DFT results

Within r2SCAN, a Zn atom (bonded to 4 O; 3.76 Å from the defect) at interstitial H (charge +1; as a hydroxyl; nearest metals Ga at 2.4 Å, In at 2.7 Å, Ga at 2.8 Å, Zn at 2.9 Å and In at 3.5 Å) in amorphous InGaZnO4 of low density (5.53 g/cm³) (remark: such values missed their lab check; a learned potential made the glass) is found to have a QCC C_Q for Zn-67 of -24.6 MHz and an electric field gradient asymmetry parameter of 0.60.